hexagonal B5 Cr3 [P-62m] by r2SCAN, with faces that a learned potential relaxed and DFT didn't -> E_f (5 nm NP, from slabs relaxed by MLIP, not DFT) -0.129 eV per atom
rock-salt SnTe [Fm-3m] by DFT-r2SCAN -> G 31 GPa, modulus of elasticity 75 GPa; vs measured: shear modulus 19.7 GPa (ultrasonic pulse echo), Young's modulus 51.2 GPa (ultrasonic pulse echo)
Mn8Sb16O33 [P1] by r2SCAN+U -> bulk modulus B_0 46 GPa
Cu2Mg10Zn13Te24 [Pm] by DFT-r2SCAN -> ε_elec from r2SCAN 6.79
monoclinic Ca2 O8 Sn3 [C2/m] by DFT-r2SCAN -> G 51 GPa, modulus of elasticity 135 GPa
tetragonal Bi1 Cl2 O2 Y1 [P4mm] by DFT-r2SCAN -> ρ_calc 6.24 g/cm3, atomisation energy per atom 4.87 eV per atom
(010)-oriented orthorhombic Au1 B1 V1 surface [Cmcm], sites: 1 by RPA, on RPBE's structures -> H adsorption energy (RPA) -0.10 eV
tetragonal Co1 Fe6 Zn1 [P4/mmm] by DFT-r2SCAN -> formation energy per atom -0.05 eV per atom
tetragonal Ba2 Cl2 Mg1 O2 [I4/mmm] by DFT-r2SCAN -> net magnetization 0.00 Bohr magnetons per atom
(10-11)-oriented trigonal Hf2 Ir3 Li3 Si3 Zr1 surface [P3m1] by DFT-r2SCAN (remark: may be polar) -> γ_surf 1.71 J/m^2
V4Au2C3 [P-3m1] by DFT-r2SCAN -> average volume per atom 11.4 Å³ per atom
LiZnBeAlS4 [I-4], (102) surface by DFT-r2SCAN -> γ_surf 0.66 J/m^2
orthorhombic As1 O2 [Pna2₁] by r2SCAN+rVV10 -> ρ_calc 5.67 g/cm3, decomposition energy (negative if stable) 69 meV/atom, atomisation energy per atom 4.13 eV per atom
orthorhombic Br1 Gd1 S1 [Pmmn] by r2SCAN+rVV10 -> calculated E_gap 2.98 eV
rhombohedral Au4 N8 Ti11 [R-3m] by DFT-r2SCAN -> ρ_calc 8.68 g/cm3, decomposition energy (negative if stable) 36 meV/atom, atomisation energy per atom 5.97 eV per atom, DOS(E_F) 0.53 per eV per atom
monoclinic Ag4 O5 Zr1 [C2/m] by DFT-r2SCAN -> net magnetization 0.00 Bohr magnetons per atom
tetragonal Al1 Fe2 V1 [I4/mmm], neutral iron vacancy (Vac_Fe) by DFT-r2SCAN (remark: unsure) -> vacancy-induced Δμ_tot 0.00 μ_B
HfTi12 [P63/m], (0001) surface by RPBE -> DFT-RPBE adsorption energy E_ad of molecularly adsorbed H₂O -0.68 eV
alpha-quartz SiO₂ by DFT-r2SCAN -> ρ_calc 2.63 g/cm3, decomposition energy (negative if stable) -390 meV/atom, atomisation energy per atom 6.47 eV per atom; vs measured: density 2.65 g/cm³ (α-quartz (low quartz)), cohesive energy 1851 kJ/mol (quartz, 0 K)
monoclinic Cs1 Sb2 V2 [C2/m] by DFT-r2SCAN -> calculated E_gap 0.00 eV
triclinic Cr2 F8 Sn1 [P-1] by DFT-r2SCAN -> average volume per atom 14.5 Å³ per atom
(10-17)-oriented rhombohedral Sb2 Si2 Sr1 Y3 Zn2 surface [R-3m] by DFT-r2SCAN -> γ_surf 0.85 J/m^2
(0001)-oriented trigonal Al10 Mg4 Zn7 surface [P-3] by the study of adsorption in HSE06+D4 (starting from r2SCAN's structures) -> adsorption energy ΔE_Cl calculated with HSE06+D4 -1.35 eV, energy of adsorption of OH from the D4-corrected HSE06 hybrid functional -0.87 eV, E_ads(Cl) − E_ads(OH) (HSE06+D4) -0.48 eV
orthorhombic Ba1 S4 Sc2 [Pnma] by DFT-r2SCAN -> ρ_calc 3.69 g/cm3, decomposition energy (negative if stable) -20 meV/atom, atomisation energy per atom 5.43 eV per atom
Pb2ZnTeO6 [Fm-3m] by DFT-HSE06 -> calculated E_gap 3.01 eV
monoclinic Cs1 Sc21 Te32 [C2/m] by DFT-HSE06 -> calculated E_gap 0.81 eV
orthorhombic Ir1 Mg1 Ni1 [Cmcm] by DFT-r2SCAN -> calculated E_gap 0.00 eV
orthorhombic Ir1 Na1 O3 [Cmcm] by DFT-r2SCAN -> formation energy per atom -1.19 eV per atom
rhombohedral Li1 S2 Sb1 [R-3] by the study of doping limits (r2SCAN, against HSE06's band edges) -> p-type Fermi-level pinning energy above the valence-band maximum 1.34 eV, n-type Fermi-level limit below E_C 0.41 eV, doping limit (lesser of n-type and p-type) 0.41 eV
La2GaAlN4 [I-4] by DFT-r2SCAN -> ρ_calc 6.25 g/cm3, decomposition energy (negative if stable) 161 meV/atom, atomisation energy per atom 5.38 eV per atom
tetragonal Al2 Cu1 Na1 Si1 [I4/mmm] by DFT-r2SCAN -> bulk modulus B_0 58 GPa
tetragonal Cu1 Ga4 V2 [P4/mbm] by DFT-r2SCAN -> bulk modulus B_0 106 GPa